When a (0001)-oriented Ta3Se4 surface [P6_3/m, #176] (8.5 Å film) is calculated with r2SCAN, the surface energy is 1.07 J m⁻². When YScPd4Sn2 [R-3m, #166] is calculated with HISS, the electronic DOS in a window of about ±0.4 eV centered on the Fermi energy is 0.344 states/eV per atom. When the (100) surface of Ta2Pd4Au3 [C2/m] (8.4 Å film) is calculated with r2SCAN+SOC (remark: doubtful: it includes the strain energy of another functional's geometry), the surface energy is 2.36 J m⁻². When SrZnSi [P6_3/mmc, #194] is calculated with PBEsol, the electronic DOS in a window of about ±0.2 eV centered on the Fermi energy is 0.243 states/eV per atom.